At the r2SCAN meta-GGA level, orthorhombic VMoCoPt [Pmmm] shows a platinum 5d occupation number per atom of 8.8 and an occupied Pt 5d band center relative to the Fermi level of -4.55 eV. At the r2SCAN meta-GGA level, tetragonal MnFe<sub>2</sub>NiN [P4/mmm] shows a formation energy of -0.1 eV/atom. According to r²SCAN+rVV10, Tl3Y3HfS8 [R-3m] has an n-type DOS effective mass of 0.85 m_e, an effective density of states in the conduction band at room temperature of 2e+19 cm^-3, a splitting between the lowest and second-lowest conduction bands of 0.39 eV, a m<sub>h</sub>* of 0.41 m_e, a m<sub>dh</sub>* of 0.50 m_e and a N<sub>V</sub> (300 K) of 8.9e+18 cm^-3. According to r2SCAN meta-GGA, MgGa3Al2 [Cmmm] has an Al NQCC (absolute value) of 1.03 MHz and a frequency of the uppermost Al NQR line of 0.273 MHz. At the r2SCAN meta-GGA level, tetragonal Th<sub>2</sub>Zn [I4/mcm] (remark: metallic, and in good metals electrons carry most of the heat) shows a Pugh ratio (K/G) of 2.23, a longitudinal speed of sound of 3.20 km s⁻¹, a transverse wave speed c<sub>T</sub> of 1.70 km s⁻¹, a Debye-averaged speed of sound of 1.90 km s⁻¹, a Debye temperature (Θ<sub>D</sub>) of 188 K and a lower limit of lattice thermal conductivity of 0.41 W m⁻¹ K⁻¹. According to r²SCAN+rVV10, monoclinic C<sub>24</sub>H<sub>22</sub>Cl<sub>6</sub>N<sub>6</sub>O<sub>4</sub>Zn [C2] has a conduction-band effective mass along b of 7.3 m_e. According to r2SCAN meta-GGA, Pt4AgAu4 [I4/mmm] has a mean Pt Bader volume of 16.6 Å3, a mean Ag Bader volume of 14.4 Å3 and a mean Au Bader volume of 16.8 Å3. According to r2SCAN meta-GGA, FeNiIrZn [I-4m2] has a mean Fe Bader volume of 10.1 Å3, a mean Ni Bader volume of 11.5 Å3, a mean Ir Bader volume of 18.7 Å3 and a mean Zn Bader volume of 10.3 Å3. At the HSE06 hybrid DFT level, monoclinic N<sub>2</sub>O<sub>4</sub> [P2<sub>1</sub>/c] shows a calculated energy gap of 4.2 eV. According to r²SCAN+rVV10, tetragonal YZrBi [P4/nmm] has a V/N of 26 Å3/atom. According to r2SCAN meta-GGA, monoclinic ordered Sc<sub>3</sub>AsTe<sub>1.5</sub>Se<sub>0.5</sub> [C2/m] has an electric field gradient V<sub>zz</sub> at As of -0.29 ×10²¹ V/m², a quadrupole asymmetry parameter for arsenic of 0.94, an As NQCC (absolute value) of 2.17 MHz, a frequency of the uppermost As NQR line of 1.24 MHz, an electric field gradient V<sub>zz</sub> at Se of -1.71 ×10²¹ V/m² and a quadrupole asymmetry parameter for selenium of 0.11. At the r2SCAN meta-GGA level, monoclinic RuBiAs [P2<sub>1</sub>/c] shows a formation energy of -0.1 eV/atom.